GaSbTe₃ [C2/m, monoclinic], without spin polarization / r2SCAN+rVV10 / density 5.62 g cm⁻³ / cohesive energy E_c 2.83 eV/atom
AgCd₂(PO₄)₂ [I4cm, tetragonal] / r2SCAN meta-GGA / density 3.96 g cm⁻³ / ΔE vs. competing phases 79 meV per atom / cohesive energy E_c 4.41 eV/atom
KCr₂OF₅ [P4/mmm, tetragonal] / r2SCAN+U / density 3.63 g cm⁻³
Sr₄S₃ [I-43m, cubic] / r2SCAN meta-GGA / density 3.35 g cm⁻³ / ΔE vs. competing phases 55 meV per atom / cohesive energy E_c 4.35 eV/atom
YBiSnO₆ [P-31c, trigonal] / r2SCAN+rVV10 / density 6.95 g cm⁻³ / ΔE vs. competing phases 65 meV per atom / cohesive energy E_c 5.17 eV/atom
Al₆Ge [Amm2, orthorhombic] / r2SCAN meta-GGA / density 3.23 g cm⁻³ / ΔE vs. competing phases 18 meV per atom / cohesive energy E_c 3.62 eV/atom / DOS at E_F 0.33 per eV per atom
ZnFeAl2Te6 [P2] / r2SCAN+rVV10 / density 5.39 g cm⁻³ / ΔE vs. competing phases 68 meV per atom / cohesive energy E_c 3.26 eV/atom / DOS at E_F 0.18 per eV per atom
ZnMnCrTe₃ [P1, triclinic] / r2SCAN+rVV10 / density 6.17 g cm⁻³ / ΔE vs. competing phases 124 meV per atom / cohesive energy E_c 3.11 eV/atom
Mn3SiB [P-6m2] / r2SCAN meta-GGA / density 5.80 g cm⁻³ / ΔE vs. competing phases 376 meV per atom / cohesive energy E_c 4.13 eV/atom / DOS at E_F 0.32 per eV per atom
Ni₃NbO₆ [P2/c, monoclinic] / r2SCAN+U / density 5.73 g cm⁻³
Ni₂MnSe₃ [Pmmn, orthorhombic] / r2SCAN+rVV10 / density 5.66 g cm⁻³ / ΔE vs. competing phases 124 meV per atom / cohesive energy E_c 3.97 eV/atom / DOS at E_F 0.42 per eV per atom
MnCo3Ga8 [P4/mmm] / r2SCAN meta-GGA / density 7.20 g cm⁻³ / ΔE vs. competing phases 11 meV per atom / cohesive energy E_c 3.54 eV/atom / DOS at E_F 0.41 per eV per atom
SrLa₃SbSe₄ [Cmc2₁, orthorhombic] / r2SCAN meta-GGA / density 5.32 g cm⁻³ / ΔE vs. competing phases 65 meV per atom / cohesive energy E_c 5.03 eV/atom
RbAgNiF6 [F-43m] / r2SCAN+U / density 4.54 g cm⁻³ / ΔE vs. competing phases 64 meV per atom
Mg₄BAsSe₄ [Cmc2₁, orthorhombic] / r2SCAN+rVV10 / density 4.36 g cm⁻³ / ΔE vs. competing phases 90 meV per atom / cohesive energy E_c 3.86 eV/atom / DOS at E_F 0.01 per eV per atom
ErCoO₃ [Pnma, orthorhombic] / r2SCAN+rVV10 / density 9.16 g cm⁻³ / ΔE vs. competing phases -30 meV per atom
Cs3FeI4F [Cm] / r2SCAN+U / density 4.03 g cm⁻³ / ΔE vs. competing phases 48 meV per atom
Mo₄RhB₄ [P-4m2, tetragonal] / r2SCAN meta-GGA / density 9.08 g cm⁻³ / ΔE vs. competing phases 56 meV per atom / cohesive energy E_c 6.29 eV/atom / DOS at E_F 0.35 per eV per atom
ZrNiAg₂ [P-1, triclinic] / r2SCAN meta-GGA / density 8.95 g cm⁻³ / ΔE vs. competing phases 14 meV per atom / cohesive energy E_c 4.23 eV/atom / DOS at E_F 0.50 per eV per atom
CoGaTaS₅ [P-3m1, trigonal] / r2SCAN+rVV10 / density 5.31 g cm⁻³ / ΔE vs. competing phases 97 meV per atom / cohesive energy E_c 4.75 eV/atom / DOS at E_F 0.54 per eV per atom
Ba2AgO3 [Immm], no spin / r2SCAN meta-GGA / density 6.55 g cm⁻³ / cohesive energy E_c 4.62 eV/atom / DOS at E_F 0.10 per eV per atom
Ga3Se4 [Pnnm] / r2SCAN+rVV10 / density 4.65 g cm⁻³ / ΔE vs. competing phases 22 meV per atom / cohesive energy E_c 3.51 eV/atom
Pd₃Au₅ [P-6m2, hexagonal] / r2SCAN meta-GGA / density 16.36 g cm⁻³ / ΔE vs. competing phases 41 meV per atom / cohesive energy E_c 3.74 eV/atom / DOS at E_F 0.40 per eV per atom
SrCoMnN2 [Pmmn] / r2SCAN meta-GGA / density 5.87 g cm⁻³ / ΔE vs. competing phases 97 meV per atom / cohesive energy E_c 4.44 eV/atom / DOS at E_F 0.38 per eV per atom